Simulation summary

HSE predicts that K15Ga7Al8O28(NH2)F3 (P1) has a ΔHf of -2.27 eV atom⁻¹.
r²SCAN predicts that ReSi15N32 (R-3, No. 148) has a ΔHf of -0.51 eV atom⁻¹.
As measured, AgO (P21/c) has a formation enthalpy of -0.063 eV/atom (single crystal, 298 K). r²SCAN predicts that tetragonal AgO has a ΔHf of -0.15 eV atom⁻¹.
r2SCAN+rVV10 gives YCs2Sb4O12F (R-3, No. 148) a ΔHf of -2.09 eV atom⁻¹.
r²SCAN gives PdBaO2 (Pnma, No. 62) a ΔHf of -1.82 eV atom⁻¹.
r²SCAN gives BeHg2Cu5Ge2Te10 (I-4, No. 82) a ΔHf of -0.16 eV atom⁻¹.
r2SCAN+U predicts that YCuO2 (C2/m) has a ΔHf of -2.64 eV atom⁻¹.
r2SCAN+rVV10 predicts that K3TlSnO2F4 (Aea2) has a ΔHf of -2.43 eV atom⁻¹.
r2SCAN+rVV10 gives FrTh2As3 (P-6m2) a ΔHf of -1.23 eV atom⁻¹.
r2SCAN+U gives V2InFeO8 (C2/m, No. 12) a ΔHf of -2.11 eV atom⁻¹.
HSE predicts that Tm2Ge2O7 (P41212, No. 92) has a ΔHf of -2.75 eV atom⁻¹.
r²SCAN predicts that CrMnBaCsN4 (Pbcm, No. 57) has a ΔHf of -0.71 eV atom⁻¹.